Computed values

We ran PBE on monoclinic GeSi₃ in P2/m and found that its unit cell dimension a is 6.445 Å, its unit-cell edge length b is 3.908 Å, its c-axis lattice parameter is 6.750 Å, its density is 3.064 g/cm3, its average nearest-neighbour interatomic distance is 2.378 Å and its angle between the a and c axes of the conventional cell is 90.02 °.